amorphous In-Ga-Zn oxide (In:Ga:Zn = 1:3:2), Ga atom (bonded to 4 O; 3.05 Å from the defect) at an O vacancy (charge 0; the missing O was bonded to 1 In, 1 Ga and 1 Zn; nearest metals Zn at 1.5 Å, Ga at 1.6 Å, In at 2.5 Å, Ga at 3.1 Å and Ga at 3.1 Å) by HSE06 on r2SCAN geometries (remark: such values missed their lab check; a learned potential made the glass) -> nuclear quadrupole coupling constant C_Q of ⁷¹Ga 17.9 MHz
substitutional N on an O site with added F near the amorphous Al2O3/amorphous InGaZnO4 interface, 6.5 angstroms inside the InGaZnO4 (amorphous) from interface 1 by DFT-r2SCAN (remark: one site in one model; a metastable level in HSE06; the glass itself may hold the carrier; includes a wider rearrangement of the stack; an unsure charge correction; its depth differs with its charge; the same calculation in HSE06 missed its lab check) -> +4/+3 trap level above the valence band edge of amorphous InGaZnO4 1.45 eV
bare Ru(0001), N atom (in C2H6N; bonded to 2 C, and to 2 Ru of the surface) of reacted Ta(NMe2)5 (split into C8H24N4Ta (on Ru) and C2H6N (on Ru)), coverage 0.99 per nm² by RPBE ΔSCF on r2SCAN+rVV10 geometries (remark: not checked against measurements; other products may be lower) -> N 1s core-level shift with respect to the mean of the nonequivalent N sites bound to 2 C and Ta in gaseous PDMAT after adding the adsorbate-free surface's work function 0.64 eV
gas-phase dissociative ionization e⁻ + YCl2(NHMe) → YCl2⁺ + NHMe + 2 e⁻ by B2GP-PLYP-D3(BJ)//ωB97X-D3(BJ) (remark: not checked against measurements) -> thermochemical threshold at 0 K 10.60 eV
third intermediate in the aqueous cleavage of the Si-N bond of Si(NHSiH3)2(NH2)-NH2 (a cluster model of silicon nitride) by water (helped by H2PO4⁻), 3 further explicit waters, etchant at 1 mol/L, associative path; at this point: adduct by ωB97M-V/SMD//B3LYP-D4 -> Si-N Wiberg bond order (bond to the leaving group) 0.45, q_IAO(central Si) 1.70 e, IAO atomic charge on the departing N atom -0.75 e
cerium-doped HfO2 in the polar Pca2_1 phase, Ce on 37.5% of cation sites, fully relaxed, one Hf20Ce12O64 special quasirandom structure (SQS), single-domain, x_1 along the long axis and x_3 along P, with P referenced to fluorite by DFT-r2SCAN (remark: not checked against measurements; the polar phase is strongly distorted; functionals disagree widely) -> piezo coefficient d33 -0.6 pm/V, effective d33,f of a film clamped by its substrate, along c -0.25 pm/V
the reaction COOH* → CO2* + H* on Rh(211) by optB88-vdW//rev-vdW-DF2 (remark: not checked against measurements) -> reaction energy at infinite separation of the adsorbed species -0.16 eV
amorphous InGaZnO_x (In/Ga/Zn molar ratio 1/1/2), O atom (neighbours Ga at 1.81 Å (which has 4 O), In at 2.13 Å (5 O), In at 2.19 Å (5 O); 2.43 Å from the defect) at interstitial H (charge -1; as H on metal; nearest metals In at 1.8 Å, In at 2.0 Å, In at 2.9 Å, Zn at 3.0 Å and Zn at 3.0 Å) by DFT-r2SCAN (remark: such values missed their lab check; a learned potential made the glass; usually not the lowest form at this charge; includes a lasting rearrangement of the glass) -> electric quadrupole coupling constant C_Q of the O-17 nucleus 3.80 MHz, asymmetry η_Q of the quadrupole coupling tensor 0.54
oxidation of the Si–H bond in the SiGe cluster model Si(GeH3)2(SiH3)–H by H2O2 in aqueous solution, alternative to the lowest reaction path found, via single-step oxidation, 3 extra explicit waters, c(etchant) = 1 mol/L by r2SCAN-D4/SMD//B3LYP-D4 (remark: this method missed its lab check) -> ΔG‡ at 25 °C (maximum rise in G from the reactants or any prior minimum) 98.0 kJ/mol
amorphous Al2O3 film surface with an areal OH density of 7.2/nm², MoCl5 adsorbed on a full inhibitor layer of CF3C2H4SH (bound by CF3C2H4SH + OH* → C3H4SF3* + H2O; 2.7 per nm²), A = 1.11 nm² per cell by transition-state theory on rev-vdW-DF2//r2SCAN+rVV10 (remark: not checked against measurements; one patch of a glass that a learned potential made; the slab has a lower form; with estimated vibrations) -> E_a(molecular desorption, 400 °C) in the Arrhenius rate law 1.58 eV, lg(k_des/s⁻¹), molecular desorption, T = 250 °C 4.2, lg(k_des/s⁻¹), molecular desorption, T = 400 °C 7.6, lg(k_des/s⁻¹), molecular desorption, T = 550 °C 9.8
non-crystalline InGaZnO4 formed by cooling at 3 kelvin per picosecond, O atom (neighbours Ga at 1.95 Å (which has 5 O), Zn at 2.00 Å (5 O), In at 2.15 Å (5 O), In at 2.37 Å (6 O)), defect-free, melt-quenched sample 1 by DFT-r2SCAN (remark: not checked against measurements; a learned potential made the glass) -> O 1s XPS binding energy shift (initial-state approximation) referenced to the mean of all O sites in the defect-free film -0.14 eV
clean W(110) surface, reaction AlMe2(OiPr) → AlC4H10O* + CH3* (AlMe2(OiPr) = isopropoxodimethylaluminium) at a full inhibitor layer of (dimethylamino)trimethylsilane (bound by SiMe3(NMe2) → SiC5H14N* + ½ H2; 2.0 per nm²), 1.48 nm² surface unit cell, gas-phase pressure of 10 Pa by transition-state theory on optB88-vdW//r2SCAN+rVV10 (remark: not checked against measurements; from a constrained structure, not a true saddle; other bonds change too; the top may be a constrained point on the way into the layer; with estimated vibrations) -> log10 of the net turnover frequency in s⁻¹ at 150 °C, neglecting competing reactions -7.8, log10 of the net turnover frequency in s⁻¹ at 250 °C, neglecting competing reactions -6.6, log10 of the net turnover frequency in s⁻¹ at 350 °C, neglecting competing reactions -5.8
amorphous SiO2 with 4.1 OH per nm², reaction OH* + Hhfac → hfac* + H2O (Hhfac = hexafluoroacetylacetone (enol)), 1.45 nm² cell by rev-vdW-DF2//r2SCAN+rVV10 (remark: not checked against measurements; one patch of a glass that a learned potential made; the slab has a lower form) -> reaction energy to the adsorbed products, relative to the separated reactants -0.21 eV, reaction energy including product desorption, relative to the separated reactants 0.10 eV, desorption energy E_des of the gas-phase product 0.31 eV
Si_C near the interface of SiO2 with the polar (0001) and (000-1) faces of 4H-SiC, z = 3.0 Å on the 4H-SiC side of interface 2 (C-face (000-1) 4H-SiC against SiO2), bonded to 4 Si atoms by TASK (remark: one site in one model; the same calculation in HSE06 missed its lab check) -> E_t − E_v (+1/0), 4H-SiC 0.14 eV, E_t − E_v (0/-2), 4H-SiC 2.81 eV
wurtzite AlN, complex formed by an Y-for-Al substitution and an Al monovacancy (Y_Al–V_Al), net magnetization 2 μB (q = +1), 3 μB (q = 0), metastable geometry for q = 0 by HISS (remark: the same atoms are lower as another defect; a lower electronic state was found; from an extrapolated curve; such barriers missed their lab check, and real ones can be far lower) -> classical hole trapping barrier from configuration-coordinate potential energy curves, defect charge 0 before capture 1.50 eV
GaF3(01-12), fivefold site, reaction Ga(NMe2)2* + F* + Ga(NMe2)3(g) → Ga(NMe2)3* + GaF(NMe2)2(g) at a top Ga atom (originally bonded to 5 F), surface area of 2.01 nm² per cell by ωB97M-V//r2SCAN+rVV10 (remark: not checked against measurements; a state may be metastable) -> reaction energy for uptake of the ligand -0.53 eV